DFT results

Within PET-OMat-S (machine-learned potential), the (100) surface plane of HfNi2Si2 [#139] (7.5 Å thick film) is found to have an E_surf of 2.1 J/m².
The (100) surface plane of titanium dioxide-B (11.7 Å thick film) was studied in MACE-MPA-0 (machine-learned potential), where its E_surf equals 0.7 J/m². In the lab, TiO2 (rutile, P42/mnm) shows a mean surface energy of 2.2 J/m² (calorimetry).
The (11-20) surface plane of AlBN2 [#160] (7.1 Å thick film) was studied in PW91 (remark: doubtful: it includes the strain energy of another functional's geometry), where its E_surf equals 1.5 J/m².
Within SevenNet-l3i5 (machine-learned potential), the (010) surface of Cs2ZrPAs [Immm] (10.7 Å film) is found to have an E_surf of 0.3 J/m².
The (001) surface plane of CoNi [#59] (8.5 Å thick film) was studied in MACE-MPA-0 (machine-learned potential), where its E_surf equals 3.2 J/m².
Within revPBE+D3(BJ), the (11-20) surface of Ca3SSe2 [P-6m2] (6.1 Å film) (remark: doubtful: it includes the strain energy of another functional's geometry) is found to have an E_surf of 1.1 J/m².
The (100) surface plane of Bi2NbVO8 [#119] (7.4 Å thick film) was studied in PET-MAD-S 1.6+D3(BJ) (machine-learned potential), where its E_surf equals 0.5 J/m².
Within PBE, the (111) surface plane of AuGa2 [#225] (14.1 Å thick film) (remark: doubtful: it includes the strain energy of another functional's geometry) is found to have an E_surf of 0.7 J/m².
Within PBE, the (11-20) surface plane of alpha-nickel(II) sulfide [#194] (3.4 Å thick film) is found to have an E_surf of 0.2 J/m².
The (110) surface plane of HfTaC2 [#123] (9.0 Å thick film) was studied in MACE-MPA-0 (machine-learned potential), where its E_surf equals 1.9 J/m².
Within EAM (force field), the (11-20) surface of alpha-Zr [P63/mmc] (9.6 Å film) is found to have an E_surf of 1.7 J/m². Measurements on Zr (α (hcp), P63/mmc) find a mean surface energy of 1.9 J/m².
The (11-20) surface plane of ordered Mg0.5Zn0.5O [#166] (7.5 Å thick film) was studied in PBEsol, where its E_surf equals 1.9 J/m².
Within r2SCAN+D3(BJ)-ATM, the (100) surface plane of InGaAl2N4 [#82] (11.4 Å thick film) is found to have an E_surf of 3.0 J/m².
The (001) surface plane of Ti2MoSi6 [#21] (19.4 Å thick film) was studied in LDA (remark: doubtful: it includes the strain energy of another functional's geometry), where its E_surf equals 2.3 J/m².
The (001) surface plane of FeAs4 [#15] (20.7 Å thick film) was studied in optB88-vdW+U (remark: doubtful: it includes the strain energy of another functional's geometry), where its E_surf equals 1.0 J/m².
The (001) surface plane of rutile molybdenum dioxide [#136] (6.3 Å thick film) was studied in PET-OMat-S (machine-learned potential) (remark: doubtful: the cells may differ in a second way, such as a distortion that only some of them made, so their differences needn't come from the stated change), where its E_surf equals 1.5 J/m².